{"formula": "m-HfO2", "case": "V_{O}, O site with Hf coordination number 3 and average bond distance 2.08 Å, supercell moment 0 μB for charge +2, 1 μB for charge +1", "xc": "HISS", "remark": "the host also self-traps holes; such values missed their lab check", "emission width at 0 K (hole capture at charge +1) [eV]": 0.53}